Calculated properties

P42/nmc HfO<sub>2</sub> containing 12.5 cation% Y, 6.25 cation% Ce and compensating vacancies on 3.12% of O sites (relaxed lattice parameters and positions (zero stress), one Hf<sub>26</sub>Y<sub>4</sub>Ce<sub>2</sub>O<sub>62</sub> SQS, no configurational averaging) was studied in r2SCAN+rVV10 (remark: the tetragonal cell is distorted, and is tetragonal only on average), where its effective coordination number of yttrium equals 7.3, its mean Y bond length equals 2.307 Å, its effective coordination number of hafnium equals 6.6, its mean Hf bond length equals 2.135 Å, its effective coordination number of cerium equals 7.7 and its mean Ce bond length equals 2.319 Å.
Pca2₁ HfO<sub>2</sub> with 6.25% Y on cation sites, compensated by vacancies on 1.56% of O sites ((001) layer biaxially strained by -1%, one Hf<sub>30</sub>Y<sub>2</sub>O<sub>63</sub> quasirandom cell, no configurational averaging) was studied in r2SCAN+rVV10, where its effective coordination number of yttrium equals 6.4, its mean Y bond length equals 2.245 Å, its effective coordination number of hafnium equals 6.7, its mean Hf bond length equals 2.122 Å, its effective coordination number of oxygen equals 3.4 and its mean O bond length equals 2.125 Å.
Within r2SCAN+rVV10, 12.5 cat% Y-doped t-ZrO<sub>2</sub> (P42/nmc) with charge-compensating vacancies on 3.12% of the oxygen sites and dopants filling, one after another, neighboring cation layers normal to the polar-phase b axis (no external stress, supercell composition Zr<sub>28</sub>Y<sub>4</sub>O<sub>62</sub>) is found to have an effective coordination number of yttrium of 7.4, a mean Y bond length of 2.299 Å, an effective coordination number of zirconium of 6.8, a mean Zr bond length of 2.155 Å, an effective coordination number of oxygen of 3.5 and a mean O bond length of 2.171 Å.
Within r2SCAN+rVV10, rutile TiO2 with 1 Y for Ti and 1 F for O in 8 formula units (lowest arrangement found, stress-free, space group Cm) (remark: not checked against measurements) is found to have an Y effective coordination number of 6, a maximum displacement d<sub>max</sub> of Y from its ideal site of 0.04 Å, a maximum displacement d<sub>max</sub> of O from its ideal site of 0.27 Å and a maximum displacement d<sub>max</sub> of F from its ideal site of 0.06 Å.